Calculated properties

With HSE06 on r2SCAN geometries, we obtain for an O atom (neighbours Zn at 1.91 Å (which has 4 O), Zn at 1.97 Å (4 O), Zn at 2.01 Å (5 O), In at 2.30 Å (6 O); 2.37 Å from the defect) with the most spin in its sphere at interstitial H (charge 0; as H on metal; nearest metals Zn at 1.6 Å, Zn at 1.8 Å, Zn at 2.4 Å, Zn at 3.2 Å and Zn at 3.3 Å) in amorphous 5:1:6 indium-gallium-zinc oxide (remark: a learned potential made the glass; the structure isn't a minimum in HSE06; this form is never the stable one in HSE06) an isotropic ¹⁷O hyperfine coupling of -30.0 MHz, a principal ¹⁷O hyperfine value (smallest in size) of 19.0 MHz, a principal ¹⁷O hyperfine value (middle in size) of 20.0 MHz and a principal ¹⁷O hyperfine value (largest in size) of -129 MHz. Calculations on the mean line of the regular Sn atoms inside the SnO in a stack of amorphous Al2O3 on SnO(001) with HSE06 ΔSCF on HSE06+D3(BJ) geometries (remark: one small model of the interface) yield a core-level Sn 3d5/2 binding energy (from the valence band maximum of SnO, calibrated to one measured line) of 486.42 eV.